S2Se2SnW in No. 156 by PW91 → near-Fermi-level density of states (DOS, window half-width ≈ 0.2 eV) 0.236 states/eV per atom
VWGe2Si2 in Amm2 by r2SCAN+SOC → near-Fermi-level density of states (DOS, window half-width ≈ 0.2 eV) 0.325 states/eV per atom